Calculated properties

Cu-Al compound CuAl₃ [R-3m, rhombohedral], (11-20)-oriented surface, film thickness 5.6 Å | MACE-MPA-0 (machine-learned potential) | surface energy: 0.95 J/m²
Ta-Rh-In compound Ta₄Rh₅In [P4/mmm, tetragonal], (110)-oriented surface, film thickness 6.1 Å | HSE06 (remark: doubtful: it includes the strain energy of another functional's geometry) | surface energy: 2.40 J/m²
LaN₂OTa [Pbcm, orthorhombic], (010)-oriented surface, film thickness 11.2 Å | PBEsol | surface energy: 1.40 J/m²
Ba-Sr-Au compound Ba₂SrAu₆ [P6/mmm, hexagonal], (10-10)-oriented surface, film thickness 14.3 Å | PET-OMAD-S (machine-learned potential) | surface energy: 0.71 J/m²